With N12-SX, we obtain for the (100) surface of Cs2PbF2Cl2 (I4/mmm) (12.2 Å film) an ionization potential (IP) of 5.66 eV.
With LDA, we obtain for Co$_3$SiGe$_2$ (P$\bar{3}$m1, #164) a net magnetic moment μ of 0.26 μ_B/atom.
With SevenNet-0 (machine-learned potential), we obtain for Cs$_2$AuCdO (P2$_1$/m, #11) (remark: doubtful: it relaxed to a cell whose proportions differ from the given one's by over 8%) an atomic volume of 32.4 Å^3/atom.
Calculations on iodine at the selenium position (site 2 of 3) in α-arsenic(III) selenide (site fraction 1/24) with HSE06+D3(BJ) (remark: doubtful: it includes the strain energy of another functional's geometry) yield a substitution energy of 0.53 eV.
Calculations on HfScZr$_6$Sb$_4$P$_4$ (Cm, #8) with rev-vdW-DF2 yield a calculated energy gap of 0.00 eV.
With SCAN, we obtain for CsKAcBiTe$_4$ (P2/m, #10) (remark: doubtful) an effective mass of electrons of 0.25 mₑ.
Calculations on Ga$_4$PAs$_2$Sb (I$\bar{4}$, #82) with r²SCAN yield an atomic volume of 23.5 Å^3/atom.
With HSE, we obtain for molybdenum at the cobalt position in Co$_2$AlSi$_2$ (P$\bar{3}$m1, #164) (Mo doping level: 5.56%) a DOS within ~0.4 eV of E$_F$ of 0.234 states/eV per atom.
Calculations on the (110) surface of Hf$_5$NbFe$_4$ (P4/mmm, #123) (t$_{film}$ = 4.4 Å) with HSE (remark: doubtful) yield a DOS within ~0.2 eV of E$_F$ of 0.663 states/eV per atom.
Calculations on Hf$_4$MoGe$_3$ (I4/mcm, #140) with r2SCAN+SOC (remark: doubtful: it includes the strain energy of another functional's geometry) yield an E$_f$ of -0.64 eV per atom.
With HSE06+D3(BJ), we obtain for tellurium at the selenium position (site 2 of 2) in InSbSe (Cm, #8) (site fraction 1/12) (remark: doubtful: it includes the strain energy of another functional's geometry) a substitution energy of 0.53 eV.
With WC, we obtain for the (010) surface of Ca2CoTeO6 (P21/c) (5.6 Å film) a net magnetic moment μ of 0.30 μ_B/atom.
With PBEsol+DMFT, we obtain for a neutral Hf vacancy (3-fold site) in Cr2Hf2C3 (R3m) (28-atom cell) a largest local d moment surviving at long times in the paramagnet of 0.836 μB and a maximum equal-time d-shell moment of 2.088 μB.
With HSE, we obtain for palladium at the copper position in T′-phase lanthanum copper oxide (site fraction 1/5) (remark: doubtful: the run may have ended in a false, metastable or unconverged electronic or spin state) a DOS within ~0.4 eV of E$_F$ of 0.079 states/eV per atom.
With HSE, we obtain for a neutral vacant zinc site (site 2 of 7) in HgZn$_7$S$_8$ (P3m1, #156) (pure-element reservoirs, 48-atom supercell) (remark: doubtful: it includes the strain energy of another functional's geometry) a ΔE$_f$ of 4.93 eV.
With GGA-PBEsol, we obtain for aluminum at the copper position in cuprokalininite (copper thiochromite) (site fraction 1/4) a substitution energy of -1.51 eV.